Computed values

When a (100)-oriented NaMgAs surface in P4/nmm, #129 (slab thickness = 10.9 Å) is calculated with DFT-PBEsol, the valence band maximum below the vacuum level is 4.23 eV.
We ran PBE+D3(BJ) on a free-standing 2D crystal of MoSSe in C2/m, #12 (1L) and found that its valence band maximum below the vacuum level is 5.54 eV.
When a free-standing 2D crystal of Ga$_2$TeSe is calculated with DFT-PBEsol (remark: doubtful), the valence band maximum below the vacuum level is 5.43 eV.
When a free-standing 2D crystal of BiSbS$_3$ in R3m, #160 (2 layers thick) is calculated with PBE+D3(BJ) (remark: doubtful), the valence band maximum below the vacuum level is 5.79 eV.
We ran PBE+D3(BJ) on a free-standing 2D crystal of Sb$_2$STe$_2$ in R3m, #160 (2 layers thick) (remark: doubtful) and found that its valence band maximum below the vacuum level is 4.19 eV.
When the (010) surface of Si2N2O in Cmc21 (11.0 Å film) is calculated with PBEsol+D3(BJ), the valence band maximum below the vacuum level is 6.59 eV.
When a sheet of Ga4Te2SeS is calculated with DFT (LDA) (remark: doubtful), the valence band maximum below the vacuum level is 5.12 eV.
When the (010) surface of Sn2GeSeTe2 in P21/m (8.7 Å film) is calculated with HSE06@PBE, the valence band maximum below the vacuum level is 4.81 eV.